With rev-vdW-DF2//r²SCAN+rVV10, we obtain for the reaction MoOF5* + H2 → MoHOF4* + HF on amorphous TiO2 with 4.1 OH per nm², carrying the product of O-H* + MoF6 → O-MoF5* + HF (with that O pulled off the surface in the product's settled form) (1.46 nm² supercell) (remark: not checked against measurements; one patch of a glass that a learned potential made; the adsorbed and transition states count from slightly different forms of the surface; the precursor's own reaction is doubtful; the reference surface relaxed to a lower form; the surface rearranged as it relaxed) an Ea from the adsorbed state of 1.48 eV. With optB88-vdW//r²SCAN+rVV10, we obtain for the reaction HfCl4 → HfCl3* + Cl* on wurtzite CoO(0001) with 5.7 bridging OH per nm² (a model of native cobalt oxide) (1.40 nm² supercell) (remark: r2SCAN+rVV10 missed its lab check on barriers; includes a rearrangement of the surface; this method nearly closes the oxide's gap) an Ea from the adsorbed state of 0.34 eV.